Computed values

ωB97M-V/C-PCM//B3LYP-D4 gives the aqueous cleavage of the Ge-H bond of GeH(SiH3)2-H (a cluster model of SiGe) by HF2⁻ (3 further explicit waters, etchant at 1 mol/L, direct path with no adduct) (remark: this method missed its lab check; the change with temperature is unreliable; ωB97M-V's barriers for Ge and SiGe are far above those from measured etch rates) a log10 of the Eyring rate per bond in s⁻¹ (80 °C, 1 mol/L of etchant) of -9.2.
PBE0-D3(BJ)/SMD//B3LYP-D4 gives the aqueous cleavage of the Si-H bond of Si(OSiH3)(SiH3)(OH)-H (a cluster model of silicon with oxygen) by water (extra explicit H2O: 3, medium: pure water, mechanism: associative) (remark: this method missed its lab check; the change with temperature is unreliable) a log10 of the Eyring rate per bond in s⁻¹ (80 °C, in pure water) of -0.5 and a log10 of the Eyring rate per bond in s⁻¹ (160 °C, in pure water) of 0.3.
PBE0-D3(BJ)/SMD//B3LYP-D4 predicts that the attack of H3PO4(aq) that breaks the Si–N bond of Si(NH2)(OH)2-NH2 (a cluster representing silicon nitride) (3 additional explicit water molecules, 1 M etchant, associative mechanism) (remark: this method missed its lab check; the change with temperature is unreliable; ωB97M-V's Si-N barriers are far below those from measured etch rates) has a log10 of the Eyring rate per bond in s⁻¹ (80 °C, 1 mol/L of etchant) of 7.6 and a log10 of the Eyring rate per bond in s⁻¹ (160 °C, 1 mol/L of etchant) of 8.8.
DLPNO-CCSD(T)/CBS//B3LYP-D4 plus ωB97M-V/SMD solvation gives Si-Si scission by H2O(l) (Si model cluster: Si(OH)3-SiH3) (no further explicit waters, etchant at 1 mol/L, direct path with no adduct) (remark: this method missed its lab check; the change with temperature is unreliable) a log10 of the Eyring rate per bond in s⁻¹ (80 °C, in pure water) of -11.5 and a log10 of the Eyring rate per bond in s⁻¹ (160 °C, in pure water) of -7.7.